First-principles data

According to r2SCAN+rVV10, Cd2MgO6Zn3 [R3] has a formation energy of -1.69 eV/atom.
At the AM05 level, Mn substituting for Al in A15 Mo3Al [Pm-3n] (25% Mn) shows a density of states within about 0.4 eV of the Fermi level of 0.646 states/eV per atom, a spin polarisation near the Fermi level of 15.09 %, a net spin moment of the cell of 2.84 μB and a largest spin moment on one atom of 2.386 μB.
At the r2SCAN level, a Bi-on-Ti substitution (Bi(Ti)) in ordered Zr0.5Ti0.5S2 [Pmmn] (1 out of 4) (remark: doubtful: it relaxed to a cell whose proportions differ from the given one's by over 8%) shows a net spin moment of the cell of 0.457 μB and a largest spin moment on one atom of 0.063 μB.
According to PBE, the (11-20) ordered Ga0.2Al0.8P surface [R3m] (d_slab = 7.8 Å) has an ionization potential of 5.69 eV.
According to LDA, the (11-20) ordered InP0.5As0.5 surface [R-3m] (d_slab = 5.9 Å) has a work function of 4.70 eV.
According to LDA, the (100) GeSiW surface [Cmcm] (d_slab = 4.6 Å) (remark: doubtful) has a density of states within about 0.2 eV of the Fermi level of 0.876 states/eV per atom.
At the PBEsol level, Ga substituting for Si in 2H-SiC [P63mc] (1 in 18) shows a lattice constant a of 3.085 Å, a lattice constant c of 5.079 Å, a mean distance from the doped site to its 4 nearest neighbours of 1.996 Å and a change in volume per atom of 1.044 %.
At the PBE level, the (010) surface of Ga3Al2P4As [Cm] (7.8 Å film) shows a computed smallest direct gap of 1.509 eV.